First-principles data

* monoclinic TiEu2F8 (C2/m, No. 12): r²SCAN magnetization 1.01 T, spin polarization P at the Fermi energy 100 %
* tetragonal Ru5Ti2SiB2 (P4/mbm, No. 127): r²SCAN plasma energy ħω_p 3.39 eV, √⟨v_F²⟩ 3.49 ×10⁵ m/s, ρλ 16.6 ×10⁻¹⁶ Ω m², smallest principal plasma frequency 2.11 eV, ħω_p (max) 5.05 eV, ρ_0λ along the best axis 8.42 ×10⁻¹⁶ Ω m²